r2SCAN gives an extra Na atom in amorphous Ru50Ti50 (relaxed from the largest voids, mean over sites) (remark: a learned potential made the glass) a net atomic charge of Na at its resting site from Bader analysis of 0.70 e, a QTAIM atomic volume of Na at the equilibrium position of 7.1 Å³, a magnetic moment of Na at rest of 0 Bohr magnetons and an equilibrium distance between Na and the closest atom of 2.53 Å.

r2SCAN predicts that an Na atom dissolved interstitially in amorphous HfSiO₄ (charge +1, mean over cells) (remark: a learned potential made the glass) has a Bader charge of Na in the initial state of the migration of 0.91 e, a total spin moment at the initial state (IS) of the hop of 0.0 Bohr magnetons, a NN distance of Na (initial state, IS, of the migration path) of 2.23 Å and a distortion energy of the amorphous matrix in the initial state of migration of 0.29 eV.

r2SCAN predicts that a Na atom occupying a Ni lattice site (NaNi) in nickel disilicide [Fm-3m] has a q_Bader(Na) of 0.70 e, an atomic magnetic moment of sodium of 0 Bohr magnetons, a defect relaxation volume of 19.9 Å³ and a minimum Na-Si distance of 2.52 Å.